Simulation summary

Mg4FeO5 (space group P-1) was studied in r2SCAN+U, where its hole effective mass along [100] equals 13 m₀ and its m_h* (∥ b) equals 28 m₀.